Computed values

- rhombohedral GaInSe$_{3}$ (R32), on the lattice of InGaS3: MACE-MPA-0 (machine-learned potential) shear modulus (Hill average) 13.56 GPa, Young's modulus (Hill average) 39.33 GPa, elastic constant C11 169.8 GPa, elastic constant C12 133.1 GPa, elastic constant C13 107.5 GPa, elastic constant C33 166.0 GPa
- tetragonal Ga$_{2}$NP (P$\bar{4}$m2): MACE-MPA-0 (machine-learned potential) shear modulus (Hill average) 35.56 GPa, Young's modulus (Hill average) 92.92 GPa, elastic constant C11 132.7 GPa, elastic constant C12 39.08 GPa, elastic constant C13 64.38 GPa, elastic constant C33 120.1 GPa
- YSc2InN4 (P2/m): PET-OMat-S (machine-learned potential) shear modulus (Hill average) 110.0 GPa, Young's modulus (Hill average) 272.2 GPa
- Co3Cu (P-3m1): MEAM (force field) shear modulus (Hill average) 74.43 GPa, Young's modulus (Hill average) 196.9 GPa, elastic constant C11 306.0 GPa, elastic constant C12 137.4 GPa, elastic constant C13 120.8 GPa, elastic constant C33 300.9 GPa